GaP, interstitial Sn (Sn_i) diffusion, path: the lowest for long-range travel, charge +2 | r²SCAN (remark: a rival form or path lies close; not checked against measurements) | diffusion barrier at -1.5% volume change under isotropic (hydrostatic) strain 1.285 eV | diffusion barrier at +1.5% volume change under isotropic (hydrostatic) strain 1.295 eV | lowest migration barrier over all orientations under -2% biaxial strain in the (001) plane 1.183 eV | lowest migration barrier over all orientations under +2% biaxial strain in the (001) plane 1.236 eV | diffusion barrier for the most favourable orientation under uniaxial [110] loading, strain -1% 1.250 eV | diffusion barrier for the most favourable orientation under uniaxial [110] loading, strain +1% 1.269 eV
I adsorbed on clean Si(111)-2×2 (adatom and rest-atom structure), 10.4 atoms/nm², cell area 1.53 nm² | rev-vdW-DF2//r2SCAN+rVV10 (remark: a rebuilt layer, which a real surface needn't reach; r2SCAN+rVV10 missed its lab check on level shifts) | change in vacuum level on surface modification, aligned to the potential in the slab interior 0.54 eV
As vacancy in the interfacial region between Al2O3 and the Ga-terminated GaAs(001) substrate, IF 1, upper cation-terminated (001) GaAs face against Al2O3, depth 4.7 Å in GaAs, NN: 4 Ga | r²SCAN (remark: one site in one model; a nearby site is lower; a lower state of another sort isn't counted; the same calculation in HSE06 missed its lab check) | effective correlation energy U_eff at charge state +2 -0.28 eV
amorphous In-Ga-O with In:Ga = 1:1, Ga atom (bonded to 4 O; 3.64 Å from the defect) at an O vacancy holding one H (charge +1; as H on metal; the missing O was bonded to 1 In and 2 Ga; nearest metals Ga at 1.9 Å, In at 2.2 Å, Ga at 2.4 Å, Ga at 2.9 Å and Ga at 3.5 Å) | HSE06 on r2SCAN geometries (remark: such values missed their lab check; a learned potential made the glass; the sign means little, as η is near 1) | C_Q (e²qQ/h) of ⁷¹Ga -9.9 MHz
HfOF2 in the amorphous phase, reaction Hf(HCOO)3* + F* + HCOOH(g) → Hf(HCOO)4* + HF(g) at a top Hf atom (originally bonded to 6 F), cell area 1.39 nm² | rev-vdW-DF2//r2SCAN+rVV10 (remark: not checked against measurements; one site of one small amorphous model) | ΔE of ligand uptake 0.10 eV
reaction (EtCp)* → cyclo[C(CHCH3)CHCHCHCH]* + H* on Al-terminated Ni2Al3(10-11) | RPBE//rev-vdW-DF2 (remark: not checked against measurements) | energy change of the surface reaction, each species adsorbed on its own -0.19 eV
amorphous mixed oxide of indium, gallium and zinc in the atomic proportions 1:3:6, Zn atom (neighbours O at 1.81, 1.89 and 2.01 Å; nearest metal Zn at 2.70 Å; 2.38 Å from the defect) at an O vacancy (charge +2; the missing O was bonded to 4 Zn; nearest metals Zn at 2.4 Å, Zn at 2.8 Å, Zn at 3.0 Å, Zn at 3.1 Å and Ga at 3.6 Å) | HSE06 ΔSCF on r2SCAN geometries (remark: not checked against measurements; a learned potential made the glass; includes a lasting rearrangement of the glass; without the cell's charged background, about 0.2 eV higher per unit of positive charge) | Zn 2p core-level shift (CLS) from the mean Zn binding energy in the pristine film 1.42 eV
aqueous HF/H3O⁺ cleavage of the B-N bond of the B(NH2)(OH)-NHB(NH2)2 cluster, a model of boron nitride, 3 additional explicit water molecules, 1 M preassociated etchant, associative pathway | LC-ωPBE-D3(BJ)/SMD//B3LYP-D4 (remark: this method missed its lab check; no saddle was found, so a constrained structure stands in for it) | Gibbs energy ΔG of the B–N bond-breaking transition state TS3 at 25 °C referenced to infinitely separated reactants -13.5 kJ mol⁻¹